Compound	Symmetry	Functional	Bulk elastic modulus [GPa]	experiment
InYAl₂N₄	P-42m, #111	DFT (PBEsol)	155	-
SnSi₇	I-42m, #121	GFN1-xTB (tight binding)	86	-
Mg₃SSe₂	I-4m2, #119	DFT (PBEsol)	51	-
TiMoC2	P4/mmm	DFT (PBEsol)	319	-
La₃TiAl₂O₉	P4/mmm, #123	MACE-MPA-0 (machine-learned potential)	199	-
GeO	Fm-3m	MACE-MPA-0 (machine-learned potential)	181	-
Sc₂Zr₂O₇	Fd-3m, #227	r2SCAN+D3(BJ)	182	-
Ag2H6SeSO10	P1	MACE-MPA-0 (machine-learned potential)	22	-
zinc-blende SiGe	-	PET-OMAD-S (machine-learned potential)	77	-
Ge₃Si	P-4m2, #115	DFT (PBE)	68	-
FeTeSe	Pmn21	DFT (PBEsol)	122	-
hexagonal-diamond germanium	P6₃/mmc, #194	DFT (PBEsol)	66	Ge (Fd-3m): bulk modulus = 77.2 GPa (isothermal)
PdCd₂Zn	Pmm2, #25	MACE-MPA-0 (machine-learned potential)	72	-
InAl₂NP₂	P3m1, #156	DFT (PBE)	85	-
In4SbP3	P-43m	DFT (PBE)	52	-
2H-gold	-	EAM (force field)	169	Au (Fm-3m): bulk modulus = 166 GPa (approximate)